Computed values

## mercuric molybdate in I41/a, tetragonal
HSE06 results
ΔEf: -1.4 eV per atom